At the DFT-r2SCAN level, monoclinic Ga$_{2}$Mg$_{3}$Ba$_{2}$ (C2/m) shows a bulk elastic modulus of 29 GPa.
According to r²SCAN+rVV10, CoN2F2 (P-3m1) has a bulk elastic modulus of 29 GPa.